Calculated properties

At the r2SCAN meta-GGA level, Sr3Na3P2Sb [P-62m] shows a lowest ω_opt(Γ) (< 0 if imaginary) of 76.11 cm^-1, an ε_∞ (isotropic average) of 7.193 and a directionally averaged long-wavelength refractive index of 2.682.
According to PET-OMAD-S (machine-learned potential), ordered Si0.5Sn0.5 [P63mc] ((0001)-plane biaxial strain: +2%) has a lowest ω_opt(Γ) (< 0 if imaginary) of 28.10 cm^-1.
At the r2SCAN meta-GGA level, CdPbN2 [I-42d] shows a lowest ω_opt(Γ) (< 0 if imaginary) of 85.17 cm^-1.
According to r2SCAN meta-GGA, GaCuMg2Se4 [I-42m] has a lowest ω_opt(Γ) (< 0 if imaginary) of 68.06 cm^-1, an average lattice thermal conductivity at 300 K of 6.154 W/mK, a κ_L (⊥ c, 300 K) of 6.308 W/mK, a lattice thermal conductivity κ_L along c at 300 K of 5.847 W/mK and a direction-averaged lattice contribution to the thermal conductivity at 300 K with every element isotopically pure of 6.272 W/mK.
According to MACE-MPA-0 (machine-learned potential), Nb2TaC [P63/mmc] has a lowest ω_opt(Γ) (< 0 if imaginary) of -27.72 cm^-1.
According to PET-OMAD-S (machine-learned potential), In3AlAs2Sb2 [P3m1] (-1% uniaxial strain along [0001]) has a lowest ω_opt(Γ) (< 0 if imaginary) of 26.41 cm^-1.
According to DFT (PBEsol), stannite SnCdCu2Se4 [I-42m] (-3.6% biaxial strain in (100), no Poisson relaxation) has a lowest ω_opt(Γ) (< 0 if imaginary) of 20.87 cm^-1.
According to DFT (PBEsol), Al2In2P3As [R3m] ((0001)-plane biaxial strain: +3%) has a lowest ω_opt(Γ) (< 0 if imaginary) of 41.17 cm^-1.
At the PET-OMat-S (machine-learned potential) level, Ca2C [Fm-3m] shows a lowest ω_opt(Γ) (< 0 if imaginary) of 227.5 cm^-1.
According to DFT (PBEsol), NbTaAs2O10 [Amm2] (lattice parameters set to TaNbV2O10 values) has a lowest ω_opt(Γ) (< 0 if imaginary) of 78.38 cm^-1, an ε_∞ (isotropic average) of 3.874 and a directionally averaged long-wavelength refractive index of 1.968.
According to HSE06 hybrid DFT, Al3OsMn2 [P4/mmm] (remark: doubtful) has a lowest ω_opt(Γ) (< 0 if imaginary) of 111.5 cm^-1.
According to DFT (PBEsol), Ag2AcBS4 [I222] has a lowest ω_opt(Γ) (< 0 if imaginary) of 21.40 cm^-1.
At the r2SCAN meta-GGA level, InAg5 [P-62m] shows a lowest ω_opt(Γ) (< 0 if imaginary) of 65.06 cm^-1.
At the DFT (PBEsol) level, WNb3O8 [Pm-3m] (ε_[111] = +0.8%, uniaxial) shows a lowest ω_opt(Γ) (< 0 if imaginary) of -174.4 cm^-1.
According to DFT (PBEsol), MgSO4 [I-4] (+1% uniaxial strain along [001]) has a lowest ω_opt(Γ) (< 0 if imaginary) of 81.09 cm^-1.
According to PET-MAD-S 1.6 (machine-learned potential), Al6SbAs5 [Cm] has a lowest ω_opt(Γ) (< 0 if imaginary) of 50.32 cm^-1.